First-principles data

Crystal & Symmetry & System & Method & Remark & Calculated band gap [eV] & experiment \\
\hline
rhombohedral NbCoAl₁₀ & R3̄ & - & LAK & - & 0.0 & - \\
orthorhombic Al₃PN₂ & Cmc2₁ & - & SCAN & - & 2.9 & - \\
CoFeN2 & P-4m2 & +0.8% biaxial strain in the (001) plane & DFT-PBE & - & 0.0 & - \\
La2ScAlO6 & P4/mmm & at 2.5 GPa & HSE03 & - & 4.1 & - \\
orthorhombic CoPtB & Ima2 & cell parameters taken from CoNiB & DFT-PBE & - & 0.0 & - \\
rhombohedral CoNiSi₄ & R3̄m & under biaxial strain of -1% in the (101̄0) plane & DFT (LDA) & - & 0.0 & - \\
tetragonal ScPb₂SbO₆ & P4/mmm & - & r²SCANh & doubtful: the step to a band edge, which was taken from another method's bands, may not hold here & 3.4 & - \\
rutile SnO2 & P42/mnm & - & PBE+D3(BJ) & - & 0.4 & band gap = 3.6 eV (n-type) \\
NaLaZr2O6 & Imm2 & - & revPBE & - & 3.7 & - \\
monoclinic InVS₂Se₂ & Cm & +2.25% [001] uniaxial strain, lateral dimensions fixed & DFT (LDA) & - & 0.0 & - \\
Sb4S2TeSeI4 & Pm & +1.2% shear strain between [010] and [100] & HSE06@PBE & - & 1.6 & - \\
trigonal HfTiVN₃ & P3m1 & under biaxial strain of -0.8% in the (112̄0) plane & DFT-PBE & doubtful & 0.0 & - \\
TlBiS2 & R-3m & at 1 GPa & HSE06@PBE & - & 0.8 & TlBiS2 (R-3m) at ambient pressure: band gap = 0.4 eV \\
hexagonal ZrWS₄ & P6̄m2 & - & vdW-DF & - & 0.0 & - \\
orthorhombic HfSi₂O₆ & C222 & - & PBE0 & - & 7.4 & - \\
trigonal In₆P₂As₃Sb & P3m1 & under biaxial strain of +3% in the (0001) plane & rev-vdW-DF2 & - & 0.0 & - \\